First-principles data

We ran r2SCAN on the (10-10) surface plane of ZrTiVMn<sub>3</sub> [No. 164] and found that its work function is 3.91 eV.

When the (010) surface of MnSi [P21/c] is calculated with r2SCAN, the work function is 4.35 eV.

We ran r2SCAN on the (1 0 -2) surface plane of NiPd<sub>3</sub>Si<sub>4</sub> [No. 11] (spin polarization neglected) and found that its work function is 4.75 eV.

When the (100) surface of BiRh2O6 [Pnnm] is calculated with r2SCAN, the work function is 5.40 eV.

When the (11-3) surface of Co4Ni [P21/m] is calculated with r2SCAN, the work function is 4.76 eV.

We ran r2SCAN on the (1 0 3) surface plane of ThCr2Si2-type LaNi<sub>2</sub>As<sub>2</sub> (spin polarization neglected) and found that its work function is 3.72 eV.

When the (1 1 6) surface plane of CrRu<sub>4</sub>Ga<sub>3</sub> [No. 139] is calculated with PBEsol, the work function is 4.70 eV.

When the (1 1 2) surface plane of HfNbMn<sub>4</sub>Al<sub>2</sub> [No. 123] is calculated with r2SCAN, the work function is 4.22 eV.

We ran r2SCAN on the (3 1 0) surface plane of Mn<sub>5</sub>PdPt<sub>4</sub> [No. 12] and found that its work function is 4.51 eV.

We ran r2SCAN on the (111) surface of Ni4N [Pm-3m] and found that its work function is 5.20 eV.

When the (1 0 1) surface plane of FeCoB [No. 69] is calculated with PBEsol, the work function is 4.57 eV.

We ran r2SCAN on the (1 1 1) surface plane of chromium ditelluride (CrTe<sub>2</sub>) [No. 205] and found that its work function is 5.17 eV.